Simulation summary

With LDA (VWN), we obtain for GaPbBi2 [Fm-3m] (remark: doubtful) a density of states within about 0.2 eV of the Fermi level of 0.680 states/eV per atom and a mean Fermi velocity of 9.316 10⁵ m/s.